DFT results

Q: What does r2SCAN+rVV10 give for monoclinic AsCrF in C2/m?
A: The mean atomic volume is 15.3 Å³ per atom.

Task: estimate the r2SCAN result for Ge3N4 in I-43d (at 600 K).
Answer: four-phonon percentage of the total scattering rate of heat-carrying phonons 7 and Wigner coherence term as a percentage of total κL 2

Task: estimate the r2SCAN result for cubic CoFe2Sn in F-43m.
Answer: position of the lowest plasmon resonance 15.22 eV

Q: What does r2SCAN give for the 193Ir Mössbauer spectrum of Y2TiIr3 in P63/mmc?
A: The quadrupole splitting (QS) at the Ir site is 4.91 mm/s, the Vzz(Ir) is 31.3 ×10²¹ V/m² and the asymmetry parameter η of the Ir EFG tensor is 0.31.

Q: What does r2SCAN give for amorphous Co-Hf (20 at.% Hf, balance Co) (remark: a learned potential made the glass; the density missed its lab check)?
A: The Young's modulus E is 133.542 GPa, the mean coordination by solid-angle shells is 12.465 and the mean bond length by solid-angle shells is 2.632 Å.

Q: What does HSE06 + SOC give for electrons in rhombohedral Bi4S3Te3 in R3m?
A: The maximum PF/τ at 300 K is 0.97 ×10¹⁰ W/(m K² s), the maximum PF/τ at 600 K is 3.1 ×10¹⁰ W/(m K² s) and the maximum PF/τ at 900 K is 6.8 ×10¹⁰ W/(m K² s).

Q: What does r2SCAN give for monoclinic BiPtY4 in P21/m?
A: The D(EF) is 0.44 per eV per atom.

Q: What does r2SCAN+rVV10 give for rhombohedral Cl6Hg2KLi in R-3?
A: The Vzz(Hg) is 4.76 ×10²¹ V/m², the asymmetry parameter η of the Hg EFG tensor is 0.00, the abs(CQ) for Hg is 44.5 MHz and the highest nuclear quadrupole resonance frequency of mercury is 22.3 MHz.

Q: What does r2SCAN give for a V_Sn^{0} center in stannite silver zinc tin sulfide (at the Sn-rich extreme) (remark: ends as Zn on Sn's site beside a vacancy of Zn)?
A: The formation enthalpy is 4.18 eV.

Q: What does r2SCAN give for monoclinic Ba2Mg5Zn4 in C2/m?
A: The C44 is 13.7 GPa, the C15 is -0.1 GPa, the C25 is -0.7 GPa and the C35 is 1.9 GPa.

Task: estimate the r2SCAN + SOC result for orthorhombic AlCo3V2 in Cmmm.
Answer: magnetocrystalline anisotropy coefficient 0.036 MJ/m³, magnetocrystalline anisotropy energy 0.0054 meV per magnetic atom, magnetic anisotropy field HK 0.14 T, hardness parameter κ 0.32 and upper limit of the energy product 57 kJ/m³

Task: estimate the r2SCAN result for tetragonal PbYb in P4/mmm.
Answer: free-carrier plasma frequency 5.0 eV, root mean square electron velocity on the Fermi surface 0.64 ×10⁶ m/s, sum of the spin-up and spin-down DOS at the Fermi energy 0.65 per eV per atom, λep 0.26, transport EPC parameter 0.34 and energy below which phonons contribute 50% of the transport coupling constant λtr 7.0 meV

Q: What does r2SCAN give for the 119Sn Mössbauer spectrum of monoclinic GeLa4Sn in P21/m?
A: The asymmetry parameter η of the Sn EFG tensor is 0.41.

Task: estimate the r2SCAN result for a V_Zn^{0} center in wurtz-stannite copper zinc silicon sulfide (at the Zn-rich extreme) (remark: ends as Cu on Zn's site beside a vacancy of Cu).
Answer: formation enthalpy 1.83 eV

Q: What does r2SCAN+rVV10 give for orthorhombic AuKNpS3 in Cmcm?
A: The abs(CQ) for Au is 264 MHz and the highest nuclear quadrupole resonance frequency of gold is 134 MHz.

Task: estimate the revTPSS result for tetradymite-type Sb2SeTe2 in R-3m.
Answer: E_form -0.19 eV per atom

Q: What does r2SCAN give for HgBeS2 in Pna21?
A: The Vzz(Hg) is 6.84 ×10²¹ V/m², the asymmetry parameter η of the Hg EFG tensor is 0.39, the abs(CQ) for Hg is 64.0 MHz and the highest nuclear quadrupole resonance frequency of mercury is 32.8 MHz.

Task: estimate the r2SCAN + SOC result for Fe2AlB2 in P4/mbm.
Answer: iron orbital moment m_orb for S ∥ c 0.012 μ_B, boron orbital moment m_orb for S ∥ c -0.001 μ_B, iron orbital moment m_orb for S ∥ a 0.013 μ_B and boron orbital moment m_orb for S ∥ a -0.003 μ_B

Task: estimate the r2SCAN + SOC result for orthorhombic Co5Fe in Cmmm.
Answer: magnetocrystalline anisotropy coefficient 0.29 MJ/m³ and magnetocrystalline anisotropy energy 0.020 meV per magnetic atom

Q: What does r2SCAN give for trigonal AgAuBa6Rh in P-31c?
A: The Vzz(Au) is -2.80 ×10²¹ V/m², the asymmetry parameter η of the Au EFG tensor is 0.00, the abs(CQ) for Au is 37.0 MHz and the highest nuclear quadrupole resonance frequency of gold is 18.5 MHz.

Q: What does r2SCAN+rVV10 give for triclinic Br12C2RbY6 in P-1?
A: The hole mass along an axis tilted 9° from [1−10] is 3.3 m0 and the hole mass along an axis tilted 8° from [110] is 9.6 m0.

Q: What does r2SCAN give for orthorhombic Ca2FeIr2 in Immm?
A: The asymmetry parameter η of the Fe EFG tensor is 0.21.

Q: What does r2SCAN give for amorphous Sb0.37S0.35Se0.28?
A: The static k value is 18.900.

Q: What does r2SCAN give for the 189Os Mössbauer spectrum of tetragonal AcOsRuSi2 in I-4m2?
A: The Os isomer shift relative to a ¹⁸⁹Ir source is 0.10 mm/s, the Os quadrupole coupling constant is 14.01 mm/s, the Vzz(Os) is 19.7 ×10²¹ V/m² and the asymmetry parameter η of the Os EFG tensor is 0.00.